Simulation summary

aqueous reaction of water with the SiGe model cluster GeF₃-SiH₃ that breaks the Ge–Si bond, in neat water with 3 additional explicit waters, associative route; r²SCAN-D4/SMD//B3LYP-D4 (remark: this method missed its lab check; no saddle was found, so a constrained structure stands in for it); G(TS1) − G(separated reactants) for Ge–O formation at 25 °C 17.0 kJ/mol
aqueous cleavage of the Ti-N bond of Ti(NH2)3-NHTi(NH2)3 (a cluster model of a nitrogen-rich nitride of Ti) by H2O2 (keeping its O-O bond), 3 added explicit waters, c(etchant) = 1 mol/L, via initial addition of the new group to the metal; ωB97M-V/SMD//B3LYP-D4 (remark: this method missed its lab check; in ωB97M-V/SMD it lies below a neighboring minimum, so is no barrier from that side; includes the metal's uptake of water; the metal may hold too few waters; forms with a further bridge, which can be much lower, were left out); ΔG at 25 °C from the separated reactants to the first transition state (Ti–O bond formation with hydrogen transfer) -353.2 kJ/mol